Simulation summary

TiBeCs₂S₄ in Fddd was studied in r²SCAN+rVV10 shifted to the HSE06 gap, where its onset of direct absorption at 1 per μm equals 3.50 eV, its computed onset above band gap equals 0.30 eV, its onset of direct absorption at 10 per μm equals 3.60 eV, its direct absorption at 589 nm equals 0.00 per μm and its efficiency of an ideal solar cell 0.5 μm thick by direct absorption equals 1.8 %.
Within r²SCAN shifted to the HSE06 gap, SrDyAl3O7 in Cmm2 (remark: 4f levels left out) is found to have an onset of direct absorption at 1 per μm of 6.21 eV, a computed onset above band gap of 0.30 eV, an onset of direct absorption at 10 per μm of 7.10 eV, a direct absorption at 589 nm of 0.00 per μm and an efficiency of an ideal solar cell 0.5 μm thick by direct absorption of 0.0 %.
C₁₃H₁₀N₂O₆ in P-1 was studied in r²SCAN+rVV10 shifted to the HSE06 gap, where its onset of direct absorption at 1 per μm equals 3.42 eV, its computed onset above band gap equals 0.23 eV, its onset of direct absorption at 10 per μm equals 3.53 eV, its direct absorption at 589 nm equals 0.00 per μm and its efficiency of an ideal solar cell 0.5 μm thick by direct absorption equals 1.7 %.
monoclinic double perovskite NbHoSr₂O₆ was studied in r²SCAN shifted to the HSE06 gap (remark: 4f levels left out), where its onset of direct absorption at 1 per μm equals 5.06 eV, its computed onset above band gap equals 0.18 eV, its onset of direct absorption at 10 per μm equals 5.22 eV, its direct absorption at 589 nm equals 0.00 per μm and its efficiency of an ideal solar cell 0.5 μm thick by direct absorption equals 0.0 %.
Gd3UO7 in P-1 was studied in r²SCAN+U shifted to the HSE06 gap, where its onset of direct absorption at 1 per μm equals 3.54 eV, its computed onset above band gap equals 0.06 eV, its onset of direct absorption at 10 per μm equals 5.43 eV, its direct absorption at 589 nm equals 0.00 per μm and its efficiency of an ideal solar cell 0.5 μm thick by direct absorption equals 0.4 %.
Within r²SCAN+rVV10 shifted to the HSE06 gap, C₉H₁₄O₅ in P2₁ is found to have an onset of direct absorption at 1 per μm of 6.17 eV, a computed onset above band gap of 0.01 eV, an onset of direct absorption at 10 per μm of 7.45 eV, a direct absorption at 589 nm of 0.00 per μm and an efficiency of an ideal solar cell 0.5 μm thick by direct absorption of 0.0 %.
C₁₂H₃₂CuF₂N₄O₄ in P-1 was studied in r²SCAN+rVV10 shifted to the HSE06 gap, where its onset of direct absorption at 1 per μm equals 5.22 eV, its computed onset above band gap equals 1.64 eV, its onset of direct absorption at 10 per μm equals 5.27 eV, its direct absorption at 589 nm equals 0.00 per μm and its efficiency of an ideal solar cell 0.5 μm thick by direct absorption equals 0.0 %.
KGaI4 in P21/c was studied in r²SCAN+rVV10 shifted to the HSE06 gap, where its onset of direct absorption at 1 per μm equals 3.73 eV, its computed onset above band gap equals 0.18 eV, its onset of direct absorption at 10 per μm equals 4.02 eV, its direct absorption at 589 nm equals 0.00 per μm and its efficiency of an ideal solar cell 0.5 μm thick by direct absorption equals 0.5 %.
Within r²SCAN shifted to the HSE06 gap, α-tellurium dioxide in P4₁2₁2 is found to have an onset of direct absorption at 1 per μm of 4.22 eV, a computed onset above band gap of 0.06 eV, an onset of direct absorption at 10 per μm of 4.51 eV, a direct absorption at 589 nm of 0.00 per μm and an efficiency of an ideal solar cell 0.5 μm thick by direct absorption of 0.0 %.
Within r²SCAN+U shifted to the HSE06 gap, FeLaTeO₆ in P-31c is found to have an onset of direct absorption at 1 per μm of 3.86 eV, a computed onset above band gap of 0.08 eV, an onset of direct absorption at 10 per μm of 4.80 eV, a direct absorption at 589 nm of 0.00 per μm and an efficiency of an ideal solar cell 0.5 μm thick by direct absorption of 0.1 %.
Cs2ThO3 in C2/m was studied in r²SCAN shifted to the HSE06 gap, where its onset of direct absorption at 1 per μm equals 4.73 eV, its computed onset above band gap equals 0.35 eV, its onset of direct absorption at 10 per μm equals 5.73 eV, its direct absorption at 589 nm equals 0.00 per μm and its efficiency of an ideal solar cell 0.5 μm thick by direct absorption equals 0.0 %.
ThPd₃Ba₄O₁₂ in R-3m was studied in r²SCAN shifted to the HSE06 gap, where its onset of direct absorption at 1 per μm equals 3.68 eV, its computed onset above band gap equals 0.14 eV, its onset of direct absorption at 10 per μm equals 3.82 eV, its direct absorption at 589 nm equals 0.00 per μm and its efficiency of an ideal solar cell 0.5 μm thick by direct absorption equals 0.6 %.